Calculated properties

| Compound | Space group | Functional | Shear modulus (Hill average) [GPa] | Young's modulus (Hill average) [GPa] | Elastic constant C11 [GPa] | Elastic constant C12 [GPa] | Elastic constant C13 [GPa] | Elastic constant C33 [GPa] |
|---|---|---|---|---|---|---|---|---|
| Ta2Co | I4/mcm | PET-OMAD-S (machine-learned potential) | 70.17 | 189.2 | 311.1 | 177.1 | 145.8 | 306.4 |